Calculated properties

Formula	Symmetry	Method	Result
MgNi2Sn2	Pmmn, #59	r²SCAN	electrons per atom (filled shells, Ni 3d) 9.0; band centre from the Fermi level (filled shells, Ni 3d) -1.94 eV; electrons per atom (filled shells, Sn 5s) 1.5; band centre from the Fermi level (filled shells, Sn 5s) -7.98 eV; electrons per atom (filled shells, Sn 5p) 3.1; band centre from the Fermi level (filled shells, Sn 5p) -3.59 eV
MgTeF6	R-3, #148	r²SCAN	theoretical least direct gap 4.83 eV; theoretical band gap with spin-orbit coupling 4.61 eV
La2RuIr3As4	P-4m2, #115	r²SCAN	electrons per atom (filled shells, Ir 5d) 7.9; band centre from the Fermi level (filled shells, Ir 5d) -3.30 eV; electrons per atom (filled shells, As 4s) 1.5; band centre from the Fermi level (filled shells, As 4s) -12.23 eV; electrons per atom (filled shells, As 4p) 3.4; band centre from the Fermi level (filled shells, As 4p) -4.77 eV
ZrFeZn	Imma	r²SCAN	field gradient Vzz (Zn) -3.06 ×10²¹ V/m²; field gradient's asymmetry (Zn) 0.85; quadrupole coupling size (Zn) 9.01 MHz; highest NQR line (Zn) 2.44 MHz
Li2LaCeS4	P2/m, #10	HSE	theoretical least direct gap 2.72 eV
BaAu6Sb4	P-6, #174	r²SCAN	plasma frequency 3.45 eV; rms Fermi velocity 5.58 ×10⁵ m/s; resistivity times mean free path 24.5 ×10⁻¹⁶ Ω m²; lowest plasma frequency 2.89 eV; highest plasma frequency 4.36 eV; resistivity times mean free path along best axis 16.2 ×10⁻¹⁶ Ω m²
Ba6Bi2AsS	P21/c, #14	HSE	theoretical band gap 0.00 eV
AlNbVO6	P42nm	r²SCAN+U	mean Bader basin volume (Al) 3.2 Å³; mean Bader basin volume (Nb) 8.8 Å³; mean Bader basin volume (V) 6.9 Å³; mean Bader basin volume (O) 12.0 Å³
Sr5In2As	I4/mcm	r²SCAN	electrons outside the atoms per formula unit 0.28
Sn5S2Br6	C2/m	r²SCAN+rVV10	hole mass (along a) 0.54 m_e; hole mass (along b) 1.9 m_e; hole mass (normal to the ab plane) 9.8 m_e
AgScSe2	P212121, #19	r²SCAN	volume 22.3 Å³/atom
Hf3NbFe4	P4/mmm, #123	r²SCAN	magnetic moment 0.00 μB/atom
La10Au3As8O10	I4/m, #87	r²SCAN	theoretical band gap with spin-orbit coupling 0.00 eV
Ca3MgAl	Cmcm, #63	r²SCAN	quadrupole coupling size (Al) 0.937 MHz; highest NQR line (Al) 0.281 MHz
AgNO2 (silver nitrite)	C2, #5	r²SCAN+rVV10	gap slope with pressure -76.0 meV/GPa; theoretical gap slope with log volume 2.87 eV; theoretical least direct gap slope with log volume 3.02 eV; hydrostatic bulk modulus 37.7 GPa
LaNi4Zn	F-43m	r²SCAN	plasma frequency 3.02 eV; rms Fermi velocity 3.41 ×10⁵ m/s; resistivity times mean free path 19.1 ×10⁻¹⁶ Ω m²; spin polarisation of current -31 %
BaSnF4	R-3m	r²SCAN	field gradient Vzz (Ba) -1.82 ×10²¹ V/m²; field gradient's asymmetry (Ba) 0.00; quadrupole coupling size (Ba) 10.4 MHz; highest NQR line (Ba) 5.20 MHz; field gradient Vzz (Sn) -0.56 ×10²¹ V/m²; field gradient's asymmetry (Sn) 0.00
NbNi4Zn	F-43m, #216	r²SCAN	unscreened plasma energy of free electrons 3.23 eV; lowest plasmon 15.34 eV; plasmonic quality −ε1/ε2 at 633 nm 0.10; sunlight absorbed by an opaque piece 35 %; daylight through a 10 nm film 18 %; mean interband ε2 from 800 to 2500 nm 61
RbMgUCl6	P-31c, #163	r²SCAN+U shifted to the HSE06 gap	refractive index at long wavelengths 1.65; electronic permittivity 2.72; refractive index at 589 nm 1.68; birefringence at long wavelengths 0.029; birefringence at 589 nm 0.035; Abbe number 22
C3H15Mo3N3S4	P-1, #2	r²SCAN+rVV10	electron effective mass 12.00 m_e
Ba2Ni3As4	Fmmm, #69	r²SCAN	mean Bader basin volume (Ba) 27.6 Å³; mean Bader basin volume (Ni) 14.6 Å³; mean Bader basin volume (As) 26.6 Å³
Zr2Pd2AgAuIn2	P-4m2	r²SCAN	elastic constant (C11) 205 GPa; elastic constant (C12) 77.4 GPa; elastic constant (C13) 133 GPa; elastic constant (C33) 149 GPa; elastic constant (C44) 56.7 GPa; elastic constant (C66) 7.7 GPa
HfTi4Bi4	I4/m, #87	r²SCAN	plasma frequency 2.32 eV; rms Fermi velocity 3.13 ×10⁵ m/s; resistivity times mean free path 32.5 ×10⁻¹⁶ Ω m²; lowest plasma frequency 1.34 eV; highest plasma frequency 3.55 eV; resistivity times mean free path along best axis 15.7 ×10⁻¹⁶ Ω m²
CeCo2CmO6	P21, #4	r²SCAN+U	sizes of spin moments (with spin-orbit coupling, Cm) 6.14 μB; net spin moment (with spin-orbit coupling) 5.83 μB per formula unit